Computed values

Cu5LaY4 (space group P4/mmm); r2SCAN (remark: metallic, and in good metals electrons carry most of the heat); K/G: 2.14; P-wave velocity VP: 4.27 km s⁻¹; sound velocity vT (shear mode): 2.29 km s⁻¹; average speed of sound: 2.55 km s⁻¹; ΘD: 274 K; κL,min: 0.64 W/m-K
RhSi3Tb2 (space group P63/mmc); r2SCAN (remark: metallic, and in good metals electrons carry most of the heat); K/G: 1.48; P-wave velocity VP: 5.43 km s⁻¹; sound velocity vT (shear mode): 3.24 km s⁻¹; average speed of sound: 3.58 km s⁻¹; ΘD: 399 K; κL,min: 0.93 W/m-K
Ba2N2Ru (space group I4/mmm); r2SCAN; K/G: 2.37; P-wave velocity VP: 4.02 km s⁻¹; sound velocity vT (shear mode): 2.09 km s⁻¹; average speed of sound: 2.34 km s⁻¹; ΘD: 246 K; κL,min: 0.57 W/m-K
Nb3S6V (space group P6322); r2SCAN; K/G: 1.30; P-wave velocity VP: 6.39 km s⁻¹; sound velocity vT (shear mode): 3.93 km s⁻¹; average speed of sound: 4.34 km s⁻¹; ΘD: 495 K; κL,min: 1.2 W/m-K
Al5La2Zn12 (space group R-3m); r2SCAN (remark: metallic, and in good metals electrons carry most of the heat); K/G: 2.00; P-wave velocity VP: 4.75 km s⁻¹; sound velocity vT (shear mode): 2.60 km s⁻¹; average speed of sound: 2.90 km s⁻¹; ΘD: 337 K; κL,min: 0.84 W/m-K
Cl4SSm2 (space group C2/c); r2SCAN; K/G: 2.29; P-wave velocity VP: 4.28 km s⁻¹; sound velocity vT (shear mode): 2.25 km s⁻¹; average speed of sound: 2.51 km s⁻¹; ΘD: 258 K; κL,min: 0.58 W/m-K
InRh4Sb3 (space group Pm); r2SCAN (remark: metallic, and in good metals electrons carry most of the heat); K/G: 2.19; P-wave velocity VP: 4.76 km s⁻¹; sound velocity vT (shear mode): 2.54 km s⁻¹; average speed of sound: 2.83 km s⁻¹; ΘD: 319 K; κL,min: 0.78 W/m-K
Y4SiAsTe2 (space group P2/m); r²SCAN+rVV10 (remark: metallic, and in good metals electrons carry most of the heat); K/G: 1.53; P-wave velocity VP: 4.92 km s⁻¹; sound velocity vT (shear mode): 2.91 km s⁻¹; average speed of sound: 3.22 km s⁻¹; ΘD: 320 K; κL,min: 0.67 W/m-K
Ag2In3Mg3Rh (space group P-62m); r2SCAN (remark: metallic, and in good metals electrons carry most of the heat); K/G: 2.41; P-wave velocity VP: 4.10 km s⁻¹; sound velocity vT (shear mode): 2.12 km s⁻¹; average speed of sound: 2.37 km s⁻¹; ΘD: 263 K; κL,min: 0.64 W/m-K
La6Ge2VS14 (space group P3); r2SCAN; K/G: 1.89; P-wave velocity VP: 4.91 km s⁻¹; sound velocity vT (shear mode): 2.73 km s⁻¹; average speed of sound: 3.04 km s⁻¹; ΘD: 316 K; κL,min: 0.70 W/m-K
CoPtZnZr (space group F-43m); r2SCAN (remark: metallic, and in good metals electrons carry most of the heat); K/G: 3.00; P-wave velocity VP: 4.65 km s⁻¹; sound velocity vT (shear mode): 2.23 km s⁻¹; average speed of sound: 2.51 km s⁻¹; ΘD: 300 K; κL,min: 0.82 W/m-K
Pd2Sn2Sr (space group C2/m); r2SCAN (remark: metallic, and in good metals electrons carry most of the heat); K/G: 3.68; P-wave velocity VP: 3.57 km s⁻¹; sound velocity vT (shear mode): 1.59 km s⁻¹; average speed of sound: 1.80 km s⁻¹; ΘD: 186 K; κL,min: 0.45 W/m-K
SSb2 (space group P-3m1); r²SCAN+rVV10 (remark: metallic, and in good metals electrons carry most of the heat); K/G: 1.69; P-wave velocity VP: 3.41 km s⁻¹; sound velocity vT (shear mode): 1.96 km s⁻¹; average speed of sound: 2.18 km s⁻¹; ΘD: 215 K; κL,min: 0.45 W/m-K
TaVW2 (space group F-43m); r2SCAN (remark: metallic, and in good metals electrons carry most of the heat); K/G: 3.71; P-wave velocity VP: 4.68 km s⁻¹; sound velocity vT (shear mode): 2.09 km s⁻¹; average speed of sound: 2.35 km s⁻¹; ΘD: 280 K; κL,min: 0.79 W/m-K
AuPdScY (space group Amm2); r2SCAN (remark: metallic, and in good metals electrons carry most of the heat); K/G: 3.53; P-wave velocity VP: 3.94 km s⁻¹; sound velocity vT (shear mode): 1.78 km s⁻¹; average speed of sound: 2.01 km s⁻¹; ΘD: 216 K; κL,min: 0.54 W/m-K
ZnCo3O7 (space group R-3); r²SCAN+U; K/G: 2.59; P-wave velocity VP: 5.88 km s⁻¹; sound velocity vT (shear mode): 2.97 km s⁻¹; average speed of sound: 3.33 km s⁻¹; ΘD: 458 K; κL,min: 1.4 W/m-K